Computed values

When a Zn atom (bonded to 3 O at 1.87 to 1.95 Å) in amorphous oxide of Ga and Zn in the atomic ratio 1:2 (sample 4, generated by quenching, no defect introduced) is calculated with r2SCAN with semicore states (remark: such values missed their lab check; a learned potential made the glass), the quadrupole coupling C_Q of ⁶⁷Zn is 50.1 MHz.